DFT results

silver(II) fluorosulfate (AgS<sub>2</sub>O<sub>6</sub>F<sub>2</sub>) (P-1) by r²SCAN+rVV10 → intralayer electron effective mass 7.4 m0, electron DOS effective mass 14 m0, effective density of states in the conduction band at 300 K 1.4e+21 cm⁻³, E(next same-spin CB) − E(lowest CB) 4.44 eV, effective mass of a hole (m*<sub>h</sub>) 4.4 m0, hole effective mass parallel to the layers 3.0 m0
Sc<sub>6</sub>PdGa<sub>5</sub> (Cmmm) by r2SCAN → number of 3d electrons per scandium atom in filled states 1.9, E<sub>F</sub>-referenced center of mass of the occupied Sc 3d partial DOS -2.08 eV, number of 4d electrons per palladium atom in filled states 9.2, E<sub>F</sub>-referenced center of mass of the occupied Pd 4d partial DOS -3.55 eV, number of 4s electrons per gallium atom in filled states 1.2, E<sub>F</sub>-referenced center of mass of the occupied Ga 4s partial DOS -6.75 eV
Sr5In2P6 (Pbam) by r²SCAN+rVV10 → c-axis hole effective mass 0.26 m0, b-axis hole effective mass 1.6 m0
EuNb<sub>2</sub>O<sub>6</sub> (Pnma) by r2SCAN → absolute value of the nuclear quadrupole coupling constant of niobium 41.9 MHz, highest Nb NQR frequency 6.71 MHz
RaPb5Br12 (C2/m) by r²SCAN+rVV10 → NN Pb–Br separation 3.03 Å, NN Ra–Br separation 3.28 Å
K<sub>2</sub>Na<sub>2</sub>CeO<sub>4</sub> (C2/m) by r2SCAN → energy above the ground-state hull 8 meV per atom, cohesive energy (E<sub>coh</sub>) 4.34 eV atom⁻¹, crystallographic density D<sub>x</sub> 3.40 g/cc
Li2LaCeS4 (P2/m) by r2SCAN → electron band mass 0.90 m0
Ce8VS17 (C2/m) by r2SCAN → enthalpy of formation -2.00 eV atom⁻¹
Ca<sub>4</sub>NiCu<sub>3</sub> (Pmm2) by r2SCAN → bulk modulus K 42 GPa
Sr<sub>2</sub>Cu<sub>4</sub>InSn<sub>3</sub> (P-4m2) by r2SCAN → bulk resistivity times mean free path along the axis where the product is largest 17.9 ×10⁻¹⁶ Ω m²
K3ErV2O8 (P-3m1) by r2SCAN → NN V–O separation 1.64 Å, NN Er–O separation 2.22 Å, NN K–O separation 2.55 Å
ordered Ta<sub>0.25</sub>Nb<sub>0.75</sub>Se<sub>2</sub> (Pm) by r²SCAN+rVV10 → Bader volume averaged over Ta sites 13.9 Å^3, Bader volume averaged over Nb sites 13.9 Å^3, Bader volume averaged over Se sites 26.7 Å^3
ThH2Po (Pmmn) by r2SCAN → NN Th–H separation 2.32 Å, NN H–Po separation 2.95 Å
Nb<sub>3</sub>SeI<sub>6</sub>Br (P3m1) by r²SCAN+rVV10 → number of 4d electrons per niobium atom in filled states 4.1, occupied Nb 4d band centre relative to the VBM -2.16 eV, number of 4p electrons per selenium atom in filled states 4.3, occupied Se 4p band centre relative to the VBM -2.95 eV, number of 5p electrons per iodine atom in filled states 5.1, occupied I 5p band centre relative to the VBM -2.92 eV
RbSrTiCl<sub>6</sub> (Cc) by r²SCAN+U+rVV10 → b-axis hole effective mass 9.2 m0, hole effective mass along a direction 9° from [101] 13 m0, hole effective mass along a direction 19° from [10−1] 21 m0
K<sub>2</sub>CeAcSe<sub>4</sub> (P2/m) by r²SCAN+rVV10 → NN Ce–Se separation 3.01 Å, NN Ac–Se separation 3.10 Å, NN K–Se separation 3.30 Å
Sr<sub>2</sub>InIrO<sub>6</sub> (C2/m) by r2SCAN → hole eff. mass (23° from ab-plane normal) 3.2 m0, hole effective mass along a direction 3° from [10−1] 5.8 m0, b-axis hole effective mass 8.8 m0
CdCl2-type nickel iodide by r²SCAN+U+rVV10 → bulk modulus K 24 GPa [experiment: bulk modulus 27.7 GPa]
SmCoGa4 (Cmcm) by r2SCAN → electronic DOS at the Fermi energy 0.32 per eV per atom
Pu<sub>4</sub>C<sub>2</sub>Br<sub>5</sub> (C2/m) by r²SCAN+rVV10 → bare plasma frequency ω<sub>pl</sub> 0.40 eV, r.m.s. Fermi speed 0.66 ×10⁵ m/s, interconnect figure of merit ρλ 264 ×10⁻¹⁶ Ω m², ħω_p,min 0.28 eV, ħω_p (max) 0.52 eV, ρ × λ (best axis) 174 ×10⁻¹⁶ Ω m²
MnFeF<sub>4</sub> (Pnc2) by r²SCAN+U → Bader volume averaged over Mn sites 10.1 Å^3, Bader volume averaged over Fe sites 9.8 Å^3, Bader volume averaged over F sites 13.9 Å^3
YSc<sub>2</sub>Ni<sub>4</sub>Ge<sub>4</sub> (Immm) by r2SCAN → colour parameter L* 75, CIELAB a* 1, CIELAB b* (+ yellow, − blue) -1, C*<sub>ab</sub> 1
ordered LaTe<sub>0.2</sub>S<sub>0.8</sub> (Immm) by r²SCAN+rVV10 → tellurium electric field gradient (V<sub>zz</sub>) -6.31 ×10²¹ V/m², EFG asymmetry (Te) 0.34
Li<sub>2</sub>Mg<sub>3</sub>GeSi (R3m) by r2SCAN → energy spacing of the two uppermost valence bands 0.00 eV